H-covered Si(111) surface, band of the bend of GeH bonded to three Si (4 modes per cell) at the reacting site before the step H* + H* → H2(g) (at two neighbouring top atoms (Ge-H and Ge-H)), cell covering 1.2 square nanometres; rev-vdW-DF2 (remark: not checked against measurements); infrared intensity (per cell, field normal to the surface): 0.0 km/mol
α-cristobalite SiO2(101) with a single-silanol density of 4.9 nm⁻², band of the Si-O stretch of OH bonded to Si (mixed with the motion of the slab's own bonds; the higher in wavenumber of 2 such; 2 modes per cell) at the reacting site before the step O-HfCl3* + glycol → O-HfCl2(OCH2CH2OH)* + HCl (earlier: HfCl4 binds at O-H and loses Cl as HCl), cell covering 1.6 square nanometres; PBEsol (remark: not checked against measurements); infrared intensity (per cell, field normal to the surface): 12 km/mol
(-111) facet of monoclinic HfO2 hydroxylated to 2.3 terminal and 2.3 bridging OH sites per nm², band of the Hf-O stretch of OH bonded to two Hf (mixed with the bend of OH bonded to two Hf; the higher in wavenumber of 2 such; one mode per cell) at the reacting site before the step O-H* + O-Hf(OH)3* → (O)2Hf(OH)2* + H2O (earlier: HfCl4 binds at O-H and loses Cl as HCl, then H2O replaces the grafted group's Cl with OH, releasing HCl (three times)), cell covering 1.3 square nanometres; PBEsol (remark: not checked against measurements; less sure, as it couples to atoms that were held); infrared intensity (per cell, field normal to the surface): 33 km/mol
α-Al2O3(0001) (hydroxylated, bridging OH: 15.3 nm⁻²), band of the symmetric Mo-F stretch of F bonded to Mo (one mode per cell) at the reacting site after the step O-MoF5* + H2O → O-MoF4(OH)* + HF (earlier: MoF6 binds at O-H and loses F as HF), cell covering 1.4 square nanometres; rev-vdW-DF2 (remark: not checked against measurements; the product may have lower forms; less sure, as it couples to atoms that were held); infrared intensity (per cell, field normal to the surface): 52 km/mol
amorphous InGaZnO4 with 6.9 OH/nm², band of the O-H stretch of OH bonded to two Zn (one mode per cell) at the reacting site before the step O-H* + HfCl4 → O-HfCl3* + HCl, cell covering 1.2 square nanometres; PBEsol (remark: not checked against measurements; one small patch, and a learned potential made the glass); infrared intensity (per cell, field normal to the surface): 15 km/mol
(0001)-oriented β-Si3N4 with 6.0 NH2 and 6.0 NH surface species per nm², band of the rock of CH3 bonded to O (4 modes per cell) at the reacting site after the step N-H* + SiPh(OMe)3 → N-SiPh(OMe)2* + MeOH, cell covering 1.5 square nanometres; PBEsol (remark: not checked against measurements; the product may have lower forms); infrared intensity (per cell, field normal to the surface): 10 km/mol
Mo(110) with no preadsorbed species, band of the Pt-C stretch of CH3 bonded to two Mo and Pt (mixed with the Pt-C stretch of CH3 bonded to Pt; one mode per cell) at the reacting site after the step Pt(MeCp)Me3 → Pt(MeCp)Me2* + Me*, cell covering 1.1 square nanometres; r2SCAN+rVV10 (remark: not checked against measurements; other bonds also changed, which the equation doesn't show; the product may have lower forms); infrared intensity (per cell, field normal to the surface): 1.5 km/mol
Ru(0001) with no preadsorbed species, band of the symmetric C-H stretch of CH3 bonded to C (2 modes per cell) at the reacting site after the step ZnEt* → Zn* + Et* (earlier: ZnEt2 dissociates at its bond to Et), cell covering 1.0 square nanometres; PBEsol (remark: not checked against measurements; the product may have lower forms); infrared intensity (per cell, field normal to the surface): 33 km/mol
adsorbate-free GaAs(110), band of the rock of CH3 bonded to N (mixed with the umbrella of CH3 bonded to Si; the higher in wavenumber of 2 such; one mode per cell) at the reacting site after the step SiMe3(NMe2) → SiMe3* + NMe2*, cell covering 1.4 square nanometres; rev-vdW-DF2 (remark: not checked against measurements; the product may have lower forms); infrared intensity (per cell, field normal to the surface): 2.1 km/mol